Simulation summary

## HfFeRu4Ge2 (space group I41/amd)
r2SCAN+rVV10 results
maximum local magnetic moment: 3.25 μ_B
magnetic polarization J: 0.42 T
absolute spin polarisation at the Fermi level: 76 %
energetic preference for ferromagnetism over the lowest-lying alternative ordering: 75 meV per magnetic atom

## CrMoF6 (space group Fm-3m)
DFT-PBE results
maximum local magnetic moment: 2.25 μ_B
magnetic polarization J: 0.00 T
energetic preference for ferromagnetism over the lowest-lying alternative ordering: -177.8 meV per magnetic atom

## Co18In (space group R-3)
DFT-r2SCAN results
maximum local magnetic moment: 1.95 μ_B
magnetic polarization J: 1.76 T
absolute spin polarisation at the Fermi level: 57 %
energetic preference for ferromagnetism over the lowest-lying alternative ordering: 213 meV per magnetic atom

## VPO3 (space group P-31c)
r2SCAN+U results
maximum local magnetic moment: 2.35 μ_B
magnetic polarization J: 0.61 T
energetic preference for ferromagnetism over the lowest-lying alternative ordering: 2 meV per magnetic atom

## Cs5GdS4 (space group P42/nmc)
DFT-PBE results
maximum local magnetic moment: 6.89 μ_B
magnetic polarization J: 0.18 T
energetic preference for ferromagnetism over the lowest-lying alternative ordering: 0.0 meV per magnetic atom

## MnCrF6 (space group P-1)
DFT-r2SCAN results
maximum local magnetic moment: 3.32 μ_B
magnetic polarization J: 0.00 T
energetic preference for ferromagnetism over the lowest-lying alternative ordering: -7 meV per magnetic atom

## Cs2CuBeF6 (space group R-3m)
DFT-r2SCAN results
remark: the magnetic order is undecided
maximum local magnetic moment: 0.74 μ_B
magnetic polarization J: 0.00 T
energetic preference for ferromagnetism over the lowest-lying alternative ordering: 0.0 meV per magnetic atom

## low-temperature phase MnBi
DFT-r2SCAN results
maximum local magnetic moment: 4.13 μ_B
magnetic polarization J: 0.95 T
absolute spin polarisation at the Fermi level: 24 %
energetic preference for ferromagnetism over the lowest-lying alternative ordering: 98 meV per magnetic atom
expt.: ordered moment = 4 μB (low-temperature phase, NiAs type, for Mn, 10 K, neutron diffraction), saturation magnetisation = 0.78 T (298 K)

## CuO (space group P6422)
DFT-r2SCAN results
maximum local magnetic moment: 0.53 μ_B
magnetic polarization J: 0.00 T
energetic preference for ferromagnetism over the lowest-lying alternative ordering: -87.3 meV per magnetic atom
expt.: CuO (C2/c): ordered moment = 0.65 μB (for Cu)

## HgCr2Se3S (space group Imm2)
DFT-r2SCAN results
maximum local magnetic moment: 2.88 μ_B
magnetic polarization J: 0.46 T

## TiVNi (space group Cmcm)
DFT-r2SCAN results
maximum local magnetic moment: 0.55 μ_B
magnetic polarization J: 0.31 T
absolute spin polarisation at the Fermi level: 35 %
energetic preference for ferromagnetism over the lowest-lying alternative ordering: 0.0 meV per magnetic atom

## ScUO4 (space group C2/c)
DFT-r2SCAN results
remark: the magnetic order is undecided
maximum local magnetic moment: 0.87 μ_B
magnetic polarization J: 0.16 T
energetic preference for ferromagnetism over the lowest-lying alternative ordering: 0.0 meV per magnetic atom

## Ca3Ir4Sb4 (space group I-43m)
DFT-r2SCAN results
maximum local magnetic moment: 0.32 μ_B
magnetic polarization J: 0.09 T
absolute spin polarisation at the Fermi level: 83 %
energetic preference for ferromagnetism over the lowest-lying alternative ordering: 9 meV per magnetic atom

## MnAlCl5 (space group C2/c)
r2SCAN+U results
maximum local magnetic moment: 4.43 μ_B
magnetic polarization J: 0.00 T
energetic preference for ferromagnetism over the lowest-lying alternative ordering: -13 meV per magnetic atom

## CrVO3 (space group P1)
r2SCAN+rVV10 results
maximum local magnetic moment: 2.32 μ_B
magnetic polarization J: 0.24 T
energetic preference for ferromagnetism over the lowest-lying alternative ordering: -53.2 meV per magnetic atom

## NaLiMnS2 (space group P3m1)
DFT-PBE results
maximum local magnetic moment: 3.90 μ_B
magnetic polarization J: 0.00 T
energetic preference for ferromagnetism over the lowest-lying alternative ordering: -163 meV per magnetic atom

## Tl2WCl6 (space group I4/mmm)
r2SCAN+rVV10 results
maximum local magnetic moment: 1.15 μ_B
magnetic polarization J: 0.00 T
energetic preference for ferromagnetism over the lowest-lying alternative ordering: -14 meV per magnetic atom

## FeO2 (space group Pa-3)
r2SCAN+U results
maximum local magnetic moment: 3.95 μ_B
magnetic polarization J: 0.00 T
absolute spin polarisation at the Fermi level: 0.0 %

## MnRuBr5 (space group C2)
r2SCAN+U+rVV10 results
maximum local magnetic moment: 4.45 μ_B
magnetic polarization J: 0.00 T
energetic preference for ferromagnetism over the lowest-lying alternative ordering: -27 meV per magnetic atom

## FeCrBr4 (space group P2/c)
r2SCAN+U+rVV10 results
maximum local magnetic moment: 3.61 μ_B
magnetic polarization J: 0.00 T
energetic preference for ferromagnetism over the lowest-lying alternative ordering: -8.4 meV per magnetic atom

## K2CrCl4F2 (space group C2/m)
r2SCAN+U results
remark: the magnetic order is undecided
maximum local magnetic moment: 1.69 μ_B
magnetic polarization J: 0.00 T
energetic preference for ferromagnetism over the lowest-lying alternative ordering: -1 meV per magnetic atom

## CaCo2Sb2 (space group P4/nmm)
DFT-PBE results
maximum local magnetic moment: 0.76 μ_B
magnetic polarization J: 0.00 T
absolute spin polarisation at the Fermi level: 0.0 %
energetic preference for ferromagnetism over the lowest-lying alternative ordering: -1 meV per magnetic atom

## LiCo2FeS4 (space group C2)
r2SCANh results
maximum local magnetic moment: 3.63 μ_B
magnetic polarization J: 0.00 T

## Nd3Tm3AuBi2 (space group P-62m)
DFT-r2SCAN results
remark: 4f moments left out
maximum local magnetic moment: 0.40 μ_B
magnetic polarization J: 0.22 T
absolute spin polarisation at the Fermi level: 38 %
energetic preference for ferromagnetism over the lowest-lying alternative ordering: 30 meV per magnetic atom

## CoHfO3 (space group R-3)
r2SCAN+U results
maximum local magnetic moment: 2.62 μ_B
magnetic polarization J: 0.00 T
energetic preference for ferromagnetism over the lowest-lying alternative ordering: -2 meV per magnetic atom

## β-TiCl3
HSE06+D3 results
maximum local magnetic moment: 0.69 μ_B
magnetic polarization J: 0.00 T

## LaThS3 (space group R3c)
r2SCAN+rVV10 results
maximum local magnetic moment: 0.15 μ_B
absolute spin polarisation at the Fermi level: 47 %

## NaFeO3 (space group R-3)
DFT-r2SCAN results
maximum local magnetic moment: 2.31 μ_B
magnetic polarization J: 0.00 T
energetic preference for ferromagnetism over the lowest-lying alternative ordering: -100.8 meV per magnetic atom

## BiCrTeO6 (space group P312)
DFT-r2SCAN results
maximum local magnetic moment: 2.39 μ_B
magnetic polarization J: 0.00 T
energetic preference for ferromagnetism over the lowest-lying alternative ordering: -9 meV per magnetic atom

## NiSe (space group P63/mmc)
DFT-r2SCAN results
maximum local magnetic moment: 1.16 μ_B
magnetic polarization J: 0.00 T
energetic preference for ferromagnetism over the lowest-lying alternative ordering: -210 meV per magnetic atom

## RbMnPdF6 (space group I-4m2)
DFT-r2SCAN results
maximum local magnetic moment: 3.16 μ_B
magnetic polarization J: 0.00 T
absolute spin polarisation at the Fermi level: 0.0 %
energetic preference for ferromagnetism over the lowest-lying alternative ordering: -122 meV per magnetic atom

## LiNi2AlO4 (space group Cmmm)
PBE+U results
maximum local magnetic moment: 1.67 μ_B
magnetic polarization J: 0.00 T
energetic preference for ferromagnetism over the lowest-lying alternative ordering: -96 meV per magnetic atom